DFT results

copper (Fm-3m, #225), interstitial H paired with Ta substituting for Cu, separated by 4.05 Å, 1 host atom adjacent to both, 6 Cu around H, 108-site supercell | r²SCAN (remark: not checked against measurements) | binding energy (positive if they attract): 0.035 eV
one Rh atom on free-standing monolayer 1T-HfS2 with one S vacancy in the upper face | HSE06+rVV10 on r2SCAN+rVV10 geometries (remark: the same calculation in r2SCAN+rVV10 missed its lab check; may not be converged) | binding energy (at its deepest site, against the free atom, positive if bound): 5.15 eV | energy relative to the free atom (at the transition state for passing through): -3.79 eV | energy relative to an adatom on the pristine sheet (at its deepest site): -1.21 eV | energy relative to an adatom on the pristine sheet (at the transition state for passing through): 0.15 eV
one Ta atom on suspended single-layer 1H-WS2 with a vacancy cluster of one W plus three nearest-neighbour S atoms, cut from the top face | r2SCAN+rVV10 (remark: this method missed its lab check) | binding energy (at its deepest site, against the free atom, positive if bound): 10.14 eV | energy relative to the free atom (at the transition state for passing through): -9.20 eV | energy relative to bulk Ta (at its deepest site): -1.83 eV | energy relative to bulk Ta (at the transition state for passing through): -0.89 eV | energy relative to an adatom on the pristine sheet (at its deepest site): -7.78 eV | energy relative to an adatom on the pristine sheet (at the transition state for passing through): -6.84 eV
one Hf atom on a free-standing graphene membrane with a N-substituted one-ring nanopore (6 C atoms missing, 6 rim atoms replaced by N) | rev-vdW-DF2 on r2SCAN+rVV10 geometries (remark: the same calculation in r2SCAN+rVV10 missed its lab check) | binding energy (at its deepest site, against the free atom, positive if bound): 8.09 eV | energy relative to an adatom on the pristine sheet (at its deepest site): -6.48 eV
one Li atom on free-standing monolayer 1H-MoTe2 with one Te vacancy in the upper face | HSE06+rVV10 on r2SCAN+rVV10 geometries (remark: the same calculation in r2SCAN+rVV10 missed its lab check) | binding energy (at its deepest site, against the free atom, positive if bound): 2.85 eV | energy relative to the free atom (at the transition state for passing through): -0.54 eV | energy relative to an adatom on the pristine sheet (at its deepest site): -1.25 eV | energy relative to an adatom on the pristine sheet (at the transition state for passing through): 1.06 eV
isolated Ti atom on free-standing monolayer 1H-MoS2 with one Re-for-Mo substitution | HSE06+rVV10 on r2SCAN+rVV10 geometries (remark: the same calculation in r2SCAN+rVV10 missed its lab check; a lower state that displaces an atom of the sheet isn't counted) | binding energy (at its deepest site, against the free atom, positive if bound): 2.74 eV | energy relative to an adatom on the pristine sheet (at its deepest site): -0.52 eV
single Rh atom on free-standing monolayer 1H-TaS2 with one S of the top layer substituted by O | rev-vdW-DF2 (remark: the same calculation in r2SCAN+rVV10 missed its lab check) | binding energy (at its deepest site, against the free atom, positive if bound): 5.57 eV | energy relative to the free atom (at the transition state for passing through): -2.33 eV | energy relative to bulk Rh (at its deepest site): 0.54 eV | energy relative to bulk Rh (at the transition state for passing through): 3.78 eV | energy relative to an adatom on the pristine sheet (at its deepest site): -0.91 eV | energy relative to an adatom on the pristine sheet (at the transition state for passing through): 2.33 eV
one Pt atom on free-standing monolayer 1H-WSe2 with two neighbouring Se vacancies in the upper face | RPBE on r2SCAN+rVV10 geometries (remark: the same calculation in r2SCAN+rVV10 missed its lab check) | binding energy (at its deepest site, against the free atom, positive if bound): 4.85 eV | energy relative to an adatom on the pristine sheet (at its deepest site): -3.11 eV
aluminium (Fm-3m, #225), Ti_Al–S_Al pair (with S off-center), supercell with 108 lattice sites | RPBE on rescaled r2SCAN geometries (remark: the same calculation in r2SCAN missed its lab check on indium's pairs in Cu and Ag; takes r2SCAN's k-mesh correction, which is too large for this functional; may include binding to the vacancy beside S; the interaction reaches far, so further shells and periodic images may matter) | binding energy (of the most stable configuration found, positive if they attract): 0.183 eV
lone Sb adatom on suspended monolayer graphene with a Stone-Wales defect | r2SCAN+rVV10 (remark: this method missed its lab check) | binding energy (at its deepest site, against the free atom, positive if bound): 0.36 eV | energy relative to the free atom (at the transition state for passing through): 6.14 eV | energy relative to bulk Sb (at its deepest site): 2.43 eV | energy relative to bulk Sb (at the transition state for passing through): 8.93 eV | energy relative to an adatom on the pristine sheet (at its deepest site): -0.19 eV | energy relative to an adatom on the pristine sheet (at the transition state for passing through): 6.31 eV
one Ti atom on suspended single-layer 1H-MoSe2 with a vacancy cluster of one Mo plus three nearest-neighbour Se atoms, cut from the top face | RPBE on r2SCAN+rVV10 geometries (remark: the same calculation in r2SCAN+rVV10 missed its lab check) | binding energy (at its deepest site, against the free atom, positive if bound): 6.37 eV | energy relative to the free atom (at the transition state for passing through): -5.23 eV | energy relative to an adatom on the pristine sheet (at its deepest site): -4.78 eV | energy relative to an adatom on the pristine sheet (at the transition state for passing through): -3.63 eV
h-BN monolayer, free-standing, with a 21.8° tilt grain boundary of 5- and 7-membered rings with like-atom B-B bonds, and one Co atom | HSE06+rVV10 on r2SCAN+rVV10 geometries (remark: the same calculation in r2SCAN+rVV10 missed its lab check) | binding energy (at its deepest site, against the free atom, positive if bound): 0.81 eV | energy relative to the free atom (at the transition state for passing through): 1.44 eV | energy relative to an adatom on the pristine sheet (at its deepest site): -0.54 eV | energy relative to an adatom on the pristine sheet (at the transition state for passing through): 1.70 eV
isolated Ga atom on suspended pristine bilayer SiO2 (hexagonal) | RPBE on r2SCAN+rVV10 geometries (remark: the same calculation in r2SCAN+rVV10 missed its lab check) | binding energy (at its deepest site, against the free atom, positive if bound): -0.45 eV | energy relative to the free atom (at the transition state for passing through): 1.64 eV
one Ru atom on free-standing monolayer 1H-TaS2 with one Ta vacancy | RPBE on rev-vdW-DF2 geometries (remark: the same calculation in r2SCAN+rVV10 missed its lab check) | binding energy (at its deepest site, against the free atom, positive if bound): 10.48 eV | energy relative to an adatom on the pristine sheet (at its deepest site): -6.38 eV
one Ag atom on free-standing graphene with a four-atom vacancy (one C plus its three nearest neighbours removed) whose 6 rim atoms each carry one H | rev-vdW-DF2 on r2SCAN+rVV10 geometries (remark: the same calculation in r2SCAN+rVV10 missed its lab check) | binding energy (at its deepest site, against the free atom, positive if bound): 0.69 eV | energy relative to the free atom (at the transition state for passing through): 0.29 eV | energy relative to an adatom on the pristine sheet (at its deepest site): -0.53 eV | energy relative to an adatom on the pristine sheet (at the transition state for passing through): 0.46 eV
single Ru atom on freestanding InSe monolayer with one Se vacancy in the top Se layer | r2SCAN+rVV10 (remark: this method missed its lab check) | binding energy (at its deepest site, against the free atom, positive if bound): 6.25 eV | energy relative to the free atom (at the transition state for passing through): -2.08 eV | energy relative to bulk Ru (at its deepest site): 0.42 eV | energy relative to bulk Ru (at the transition state for passing through): 4.60 eV | energy relative to an adatom on the pristine sheet (at its deepest site): -4.85 eV | energy relative to an adatom on the pristine sheet (at the transition state for passing through): -0.68 eV
Cr adatom on a free-standing 1H-WSe2 monolayer with a V_Se2 column vacancy (top and bottom Se of the same column missing) | rev-vdW-DF2 on r2SCAN+rVV10 geometries (remark: the same calculation in r2SCAN+rVV10 missed its lab check) | binding energy (at its deepest site, against the free atom, positive if bound): 2.35 eV | energy relative to an adatom on the pristine sheet (at its deepest site): -1.46 eV
one Rh atom on free-standing monolayer 1H-MoSe2 with two neighbouring empty Se columns | HSE06+rVV10 on r2SCAN+rVV10 geometries (remark: the same calculation in r2SCAN+rVV10 missed its lab check) | binding energy (at its deepest site, against the free atom, positive if bound): 4.99 eV | energy relative to the free atom (at the transition state for passing through): -4.66 eV | energy relative to an adatom on the pristine sheet (at its deepest site): -2.56 eV | energy relative to an adatom on the pristine sheet (at the transition state for passing through): -2.24 eV
one Li adatom on free-standing monolayer h-BN with a tetravacancy (one N and its three neighbours removed) whose 6 rim atoms each hold one H | RPBE on r2SCAN+rVV10 geometries (remark: the same calculation in r2SCAN+rVV10 missed its lab check) | binding energy (at its deepest site, against the free atom, positive if bound): 0.10 eV | energy relative to the free atom (at the transition state for passing through): 0.42 eV | energy relative to an adatom on the pristine sheet (at its deepest site): -0.16 eV | energy relative to an adatom on the pristine sheet (at the transition state for passing through): 0.36 eV
single Li atom on S-deficient freestanding monolayer 1H-MoS2, one S atom removed from the top surface | RPBE on r2SCAN+rVV10 geometries (remark: the same calculation in r2SCAN+rVV10 missed its lab check) | binding energy (at its deepest site, against the free atom, positive if bound): 2.30 eV | energy relative to the free atom (at the transition state for passing through): 2.76 eV | energy relative to an adatom on the pristine sheet (at its deepest site): -0.89 eV | energy relative to an adatom on the pristine sheet (at the transition state for passing through): 4.16 eV
single Cu atom on freestanding pristine monolayer 1T-PtSe2 | RPBE on r2SCAN+rVV10 geometries (remark: the same calculation in r2SCAN+rVV10 missed its lab check) | binding energy (at its deepest site, against the free atom, positive if bound): 1.23 eV | energy relative to the free atom (at the transition state for passing through): 0.18 eV
one Ga atom on a free-standing octahedral (1T) TiS2 monolayer missing one S atom from the upper face and a nearest S atom from the lower face | RPBE on r2SCAN+rVV10 geometries (remark: the same calculation in r2SCAN+rVV10 missed its lab check; the empty opening is metastable) | binding energy (at its deepest site, against the free atom, positive if bound): 2.25 eV | energy relative to the free atom (at the transition state for passing through): -0.52 eV | energy relative to an adatom on the pristine sheet (at its deepest site): 0.22 eV | energy relative to an adatom on the pristine sheet (at the transition state for passing through): 1.95 eV
one Au atom on defect-free freestanding single-layer GaS | r2SCAN+rVV10 (remark: this method missed its lab check) | binding energy (at its deepest site, against the free atom, positive if bound): 1.51 eV | energy relative to the free atom (at the transition state for passing through): 0.16 eV | energy relative to bulk Au (at its deepest site): 2.31 eV | energy relative to bulk Au (at the transition state for passing through): 3.97 eV
one Bi atom on free-standing pristine monolayer 1H-WS2 | r2SCAN+rVV10 (remark: this method missed its lab check) | binding energy (at its deepest site, against the free atom, positive if bound): 0.28 eV | energy relative to the free atom (at the transition state for passing through): 8.78 eV | energy relative to bulk Bi (at its deepest site): 2.27 eV | energy relative to bulk Bi (at the transition state for passing through): 11.33 eV
h-BN monolayer, free-standing, with a 21.8° tilt grain boundary of 5- and 7-membered rings with like-atom N-N bonds, and one Cr atom | r2SCAN+rVV10 (remark: this method missed its lab check) | binding energy (at its deepest site, against the free atom, positive if bound): 1.75 eV | energy relative to the free atom (at the transition state for passing through): 0.80 eV | energy relative to bulk Cr (at its deepest site): 2.00 eV | energy relative to bulk Cr (at the transition state for passing through): 4.55 eV | energy relative to an adatom on the pristine sheet (at its deepest site): -1.49 eV | energy relative to an adatom on the pristine sheet (at the transition state for passing through): 1.06 eV
one Cr adatom on unsupported graphene with one missing C atom, under 6% biaxial tension | HSE06+rVV10 on r2SCAN+rVV10 geometries (remark: the same calculation in r2SCAN+rVV10 missed its lab check) | binding energy (at its deepest site, against the free atom, positive if bound): 6.84 eV | energy relative to the free atom (at the transition state for passing through): -5.82 eV | energy relative to an adatom on the pristine sheet (at its deepest site): -6.12 eV | energy relative to an adatom on the pristine sheet (at the transition state for passing through): -5.10 eV
single Cr atom on freestanding pristine monolayer 1T-PtSe2 | HSE06+rVV10 on r2SCAN+rVV10 geometries (remark: the same calculation in r2SCAN+rVV10 missed its lab check) | binding energy (at its deepest site, against the free atom, positive if bound): 1.88 eV
single F atom on freestanding 1L h-BN with one V_B defect | RPBE-D3(0) on r2SCAN+rVV10 geometries (remark: barely checked against measurements; a lower state that displaces an atom of the sheet isn't counted) | binding energy (at its deepest site, against the free atom, positive if bound): 2.91 eV | energy relative to ½ F2 (at its deepest site): -1.93 eV | energy relative to an adatom on the pristine sheet (at its deepest site): -1.11 eV
molybdenum (Im-3m, #229), pair of Al atoms, each substituting for Mo,, separated by 5.23 Å, their lattice sites by 5.23 Å, 2 host atoms adjacent to both, 108-site supercell | RPBE on rescaled r2SCAN geometries (remark: the same calculation in r2SCAN missed its lab check on indium's pairs in Cu and Ag; may not be converged with the k-mesh) | binding energy (positive if they attract): 0.023 eV
single Zn adatom on free-standing monolayer h-BN with an H-terminated six-atom ring vacancy (6 rim atoms, one H each) | r2SCAN+rVV10 (remark: this method missed its lab check) | binding energy (at its deepest site, against the free atom, positive if bound): 0.16 eV | energy relative to the free atom (at the transition state for passing through): 1.32 eV | energy relative to bulk Zn (at its deepest site): 1.53 eV | energy relative to bulk Zn (at the transition state for passing through): 3.00 eV | energy relative to an adatom on the pristine sheet (at its deepest site): -0.02 eV | energy relative to an adatom on the pristine sheet (at the transition state for passing through): 1.46 eV
single Ru atom on Se-deficient freestanding monolayer 1H-WSe2, one Se atom removed from the top surface | HSE06+rVV10 on r2SCAN+rVV10 geometries (remark: the same calculation in r2SCAN+rVV10 missed its lab check) | binding energy (at its deepest site, against the free atom, positive if bound): 4.79 eV | energy relative to the free atom (at the transition state for passing through): -0.69 eV | energy relative to an adatom on the pristine sheet (at its deepest site): -2.84 eV | energy relative to an adatom on the pristine sheet (at the transition state for passing through): 1.25 eV
one Al atom on free-standing monolayer 1H-MoTe2 with two Te vacancies, one in each face and as close as they can be | HSE06+rVV10 on r2SCAN+rVV10 geometries (remark: the same calculation in r2SCAN+rVV10 missed its lab check) | binding energy (at its deepest site, against the free atom, positive if bound): 4.31 eV | energy relative to an adatom on the pristine sheet (at its deepest site): -2.56 eV